Computed values

Q: What does r2SCAN give for Ti2Hf2O (#164) (on the lattice of Hf2Zr2O)?
A: The electronic density of states near the Fermi level (within about 0.2 eV) is 0.867 states/eV per atom.

Q: What does OFR2 give for Pt2MoW (#65)?
A: The electronic density of states near the Fermi level (within about 0.2 eV) is 0.789 states/eV per atom and the mean magnitude of the group velocity on the Fermi surface is 3.880 10⁵ m/s.

Task: estimate the PBEsol result for Mo4Ru2Nb3 (#164) (remark: doubtful).
Answer: electronic density of states near the Fermi level (within about 0.2 eV) 0.951 states/eV per atom

Q: What does r2SCAN+SOC give for Au2CuAl (Cmmm) (on the lattice of Pd2CuAl)?
A: The electronic density of states near the Fermi level (within about 0.2 eV) is 0.246 states/eV per atom and the mean magnitude of the group velocity on the Fermi surface is 10.90 10⁵ m/s.

Task: estimate the HSE06 result for L12 PtCu3.
Answer: electronic density of states near the Fermi level (within about 0.2 eV) 0.257 states/eV per atom

Task: estimate the LDA result for Zr3TaNi2 (Fmm2).
Answer: electronic density of states near the Fermi level (within about 0.2 eV) 0.955 states/eV per atom

Q: What does LDA give for CrMn2Pd (Fm-3m) (remark: doubtful)?
A: The electronic density of states near the Fermi level (within about 0.2 eV) is 1.220 states/eV per atom, the mean magnitude of the group velocity on the Fermi surface is 2.205 10⁵ m/s, the spin polarisation of the electronic states near the Fermi level is -40.28 % and the highest spin magnetic moment among all atomic sites is 2.518 Bohr magnetons.

Q: What does LDA give for TiW3N4 (P-6m2)?
A: The electronic density of states near the Fermi level (within about 0.2 eV) is 0.391 states/eV per atom.

Task: estimate the HSE06 result for TiZr5C3 (R3) (on the lattice of TiTa5C3).
Answer: electronic density of states near the Fermi level (within about 0.2 eV) 0.431 states/eV per atom

Q: What does LDA (VWN) give for Y3InO (Pm-3m) (on the lattice of Y3AlO)?
A: The electronic density of states near the Fermi level (within about 0.2 eV) is 0.547 states/eV per atom.

Task: estimate the HISS result for Al4Ga3ZnSr2 (#115) (on the lattice of La2ZnGa3Al4).
Answer: electronic density of states near the Fermi level (within about 0.2 eV) 0.147 states/eV per atom

Task: estimate the r2SCAN result for NbTi2 (#63).
Answer: electronic density of states near the Fermi level (within about 0.2 eV) 1.216 states/eV per atom